Compound & Space group & Method & Result \\
\hline
InBi2S4Cl & C2/m & r2SCAN+rVV10 & electron effective mass 0.48 m_e \\
RuMg2H6 & P-3 & DFT (r2SCAN) & volume per atom 10.9 Å^3/atom \\